formula, symmetry, functional, energy of formation [eV/atom]
Cs2RbAl2AsSe3, "Pnma, No. 62", r2SCAN+rVV10, -1.2
LiPt2Al, "I4/mmm, No. 139", r2SCAN+rVV10, -1.0
TiInB, "P-6m2, No. 187", r²SCAN, -0.6
MgMn6Ge6, "Cmmm, No. 65", r²SCAN, -0.1